bismuth orthotantalate [P2/c]; HSE06; electron effective mass 1.48 m_0
scandium calcium tantalum oxide (ScCa2TaO6) [Fm-3m]; HSE06; electron effective mass 0.54 m_0
scandium gallium carbide (ScGa3C3) [P6_3/mmc]; SCAN+rVV10; electron effective mass 0.48 m_0
InGa2Al3P6 [R3]; mBJ; electron effective mass 0.35 m_0
Hf2Zr2S5Se3 [Pm]; rev-vdW-DF2; electron effective mass 0.42 m_0
C10H12N4O5S [P1]; HSE06+D3 (remark: doubtful); electron effective mass 6.59 m_0
LiSc2BiO6 [R3], -1.5% biaxial strain in the (0001) plane; HSE06; electron effective mass 0.76 m_0
hexagonal tungstic oxide [P6/mmm], under biaxial strain of +2% in the (11-20) plane; LDA; electron effective mass 0.23 m_0; vs experiment: unstrained WO3 (P21/c): electron mass = 0.9 m_e (298 K, approximate value)
CaZnO2 [Pmmn], +1.2% biaxial strain in the (001) plane; PBEsol; electron effective mass 0.30 m_0
C4H4Cl2 [P-1], at 4.5 GPa; rSCAN; electron effective mass 0.84 m_0
strontium palladium bromide (SrPdBr6) [R-3]; TASK; electron effective mass 2.35 m_0
Al5GaP5As [Pmm2]; HSE12s; electron effective mass 0.31 m_0
C16H11ClO [P1], uniaxial strain ∥ [010]: +1.5%; HSE06+D3(BJ) (remark: doubtful: the cell may not be fully relaxed); electron effective mass 5.59 m_0
hexachlorobenzene (perchlorobenzene); LMBJ; electron effective mass 3.28 m_0
Rb2CdGeTe4 [I-42m]; HSE06; electron effective mass 0.38 m_0
Li2MgSiS4 [I-4], under biaxial strain of -1% in the (001) plane; HSE06; electron effective mass 0.48 m_0